DFT results

| Formula | Symmetry | Case | Method | Remark | Result |
|---|---|---|---|---|---|
| wurtzite CdS, space group P6₃mc (No. 186), doped with Cl at 2.78% of the S sites (5.5×10^20 cm^-3) | - | periodic array of neutral dopants, at the undoped r2SCAN+rVV10 lattice, no spin-orbit coupling | HSE06 on r2SCAN geometries | this method missed its lab check | Drude effective mass in the c direction of the dopant-free host with the same number of electrons in rigid bands 0.338 m_e; free-carrier optical mass for light polarized perpendicular to c (rigid-band host, equal electron concentration) 0.370 m_e |
| the reactant complex of the gas-phase abstraction W(CH3)6 + Cl → W(CH2)(CH3)5 + HCl | - | doublet | ωB97X-D3(BJ) | - | fragment spin population of reactant 1 0.50 |
| HfSiO<sub>4</sub> (hafnium silicate) | I4<sub>1</sub>/amd | Ir<sub>Si</sub> | HSE06 | - | ZPL (h⁺ capture at q = -1) 3.85 eV; relaxation energy for hole capture in charge state -1 0.84 eV; mean phonon energy ħω for hole capture at q = -1 84 meV; S (Huang–Rhys, lower bound) for h⁺ capture at q = -1 10.0; ΔE<sub>b</sub> (classical, nonradiative hole capture, q = -1) 2.70 eV; emission maximum assuming radiative hole capture by a center of charge -1 3.01 eV |
| luzonite-type Ga<sub>0.75</sub>Al<sub>0.25</sub>As | - | Cd<sub>Ga</sub>, an ordered alloy, in the growth that favours it most, with chemical potentials relative to the elements of -0.23 eV for Cd and -0.8 eV for Ga | r2SCAN with HSE06 band edges + a hydrogenic model with r2SCAN's band mass | not checked against measurements | E<sub>f</sub>(q = 0, E<sub>F</sub> = E<sub>VBM</sub>) 1.04 eV |